DFT results

Task: estimate the GW (G0W0@r2SCAN) result for Li2MnBr4 in #65.
Answer: calculated bandgap energy 5.66 eV

Q: What does HSE give for MnNb2Se6 in #12?
A: The calculated bandgap energy is 0.00 eV.

Task: estimate the HSE result for Ba4CoI2O12 in #166.
Answer: calculated bandgap energy 3.01 eV

Task: estimate the HSE result for Rb3Na2MgF9 in #164.
Answer: calculated bandgap energy 0.00 eV

Q: What does r²SCAN give for Mg2Rh5AuB2 in #127?
A: The calculated bandgap energy is 0.00 eV.

Q: What does r²SCAN give for CeAl4 in #139?
A: The calculated bandgap energy is 0.00 eV.

Task: estimate the r²SCAN result for Ni24Ir5 in I-43m.
Answer: calculated bandgap energy 0.00 eV

Q: What does r2SCAN+U give for KNi(SO4)F in #33?
A: The calculated bandgap energy is 4.49 eV.